| Compound | Space group | Method | Calculated bandgap [eV] |
|---|---|---|---|
| tetragonal LaTaN$_2$S | P4mm | r2SCAN meta-GGA | 1.08 |
| cubic Eu$_4$Mg$_4$Fe$_3$H$_{22}$ | P-43m | HSE06 hybrid DFT | 1.88 |
| V3W2Si3 | Ibam | r2SCAN meta-GGA | 0.00 |
| orthorhombic Y$_2$RhIrGe$_2$ | Pmc2$_1$ | r2SCAN meta-GGA | 0.00 |
| BaAu2Al3 | Cmcm | r2SCAN meta-GGA | 0.00 |
| tetragonal AgBS$_2$O$_8$ | P4/ncc | r2SCAN meta-GGA | 4.23 |
| Sr2PdTeO6 | C2/m | r2SCAN meta-GGA | 1.74 |
| Ba3Zn2Ge2 | C2/m | r2SCAN meta-GGA | 0.00 |
| trigonal TlYMgCl$_6$ | P-31c | r²SCAN+rVV10 | 4.68 |
| trigonal LiHgPaCl$_6$ | P-31c | HSE06 hybrid DFT | 2.02 |
| Cs3Nb2Cl9 | P63/mmc | HSE06 hybrid DFT | 1.29 |
| cubic Ag$_2$Ru$_2$O$_7$ | Fd-3m | HSE06 hybrid DFT | 0.00 |